formula, symmetry, theory, weighted electron mobility [cm²/(V s)], "electron mobility along c, where the crystal is tetragonal, trigonal or hexagonal [cm²/(V s)]"
ScCuBa2O4, P4/mmm, "PBEsol, with HSE06's band energies", 38, 10
Cu2GaBSe4, I-4, "PBEsol, with HSE06's band energies", 91, 1400